DFT results

a free-standing (011) film of 4 cation layers cut from polar orthorhombic (Pca21) Hf0.5Zr0.5O2, polar axis c, Hf and Zr in alternate planes, 1×2 cell, with 1 × (O²⁻ added on the positive face and O²⁻ taken off on the negative face) per 75 Å² cell, faces named by its polarization as cut / r2SCAN+rVV10 (remark: not checked against measurements; the film left that phase as it relaxed, and what it became depends on the search) / excess stress per surface in the direction of the 5.25 Å cell edge (positive values tensile) -2.34 N/m / excess in-plane normal force per unit width per face perpendicular to the 5.25 Å cell edge (positive in tension) 3.24 N/m / excess shear stress abs(σ_12) per slab surface (axis 1 along the 5.25 Å lattice vector) 0.08 N/m